Simulation summary

AuCuSn$_{2}$ (space group Imm2), (010)-plane biaxial strain: +2%
functional: DFT-PBEsol
theoretical band gap: 0.00 eV

RuCo$_{4}$Si$_{10}$ (space group R$\bar{3}$m), +1.5% uniaxial strain parallel to [0001]
functional: DFT (LDA)
theoretical band gap: 0.00 eV

InB7N8 (space group Amm2), at 4 GPa
functional: GFN1-xTB (tight binding)
theoretical band gap: 0.75 eV

Li$_{4}$CuAsF$_{3}$ (space group P6/mmm), external pressure of 3 GPa
functional: revPBE
theoretical band gap: 0.00 eV

CaAl2ZrO6 (space group R32)
functional: HSE06@PBE
theoretical band gap: 5.69 eV

Cs$_{4}$As$_{3}$Cl$_{3}$ (space group Cm)
functional: DFT-r2SCAN
theoretical band gap: 0.57 eV

BiPO$_{4}$ (space group Cmmm)
functional: HSEsol
theoretical band gap: 0.00 eV
experimental value: BiPO4 (phase not stated): band gap 3.85 eV

PtNi$_{3}$Al$_{4}$ (space group P4/mmm), (001) biaxial strain, ε$_{∥}$ = +2.4%, ε$_{⊥}$ = 0
functional: DFT (LDA)
theoretical band gap: 0.00 eV

InGaAlAs$_{3}$ (space group P3m1)
functional: revPBE
remark: doubtful: the gap is so narrow that the bands may be crossed or inverted
theoretical band gap: 0.10 eV

rutile HfO2 (space group P42/mnm), -3% uniaxial strain along [100]
functional: GW (G0W0@PBE)
theoretical band gap: 5.86 eV
experimental value: HfO2 (phase not stated): band gap 6.0 eV (gate dielectric)

B$_{6}$P (space group R$\bar{3}$m)
functional: DFT-PBEsol
theoretical band gap: 2.39 eV
experimental value: band gap 3.3 eV (boron carbide type, 300 K, indirect, E perpendicular to c, optical absorption)

cubic BaTiO$_{3}$ (space group Pm$\bar{3}$m)
functional: GW (G0W0@PBEsol)
theoretical band gap: 3.11 eV
experimental value: band gap 3.41 eV (thermal gap from high-temperature equilibrium conductivity (above 600 C), conductivity minimum vs PO2)

SnS2, sheet
functional: DFT-r2SCAN
theoretical band gap: 1.98 eV

Ti$_{5}$Se$_{4}$ (space group I4/m), (001)-plane biaxial strain: +1.5%
functional: DFT (LDA)
theoretical band gap: 0.00 eV

KSnO$_{3}$ (space group P4mm), under +1.8% shear between [100] and [001]
functional: DFT (LDA)
theoretical band gap: 0.00 eV

Mg$_{2}$CdZn$_{3}$Te$_{6}$ (space group P3m1)
functional: HSE06@PBE
theoretical band gap: 1.85 eV